Li2MnVO4 in Pc was studied in r²SCAN+U, where its formation energy per atom equals -2.3 eV/atom.
Within r²SCAN+U, orthorhombic Cl3CrK in Ibam, no. 72 is found to have a formation energy per atom of -1.7 eV/atom. In the lab, Cl3CrK (phase not stated) shows a formation enthalpy of -1.767 eV/atom.
monoclinic CrFeP4 in P2/m, no. 10 was studied in r²SCAN, where its formation energy per atom equals -0.4 eV/atom.
Within r²SCAN, orthorhombic B6MoTi3 in Amm2, no. 38 is found to have a formation energy per atom of -1.0 eV/atom.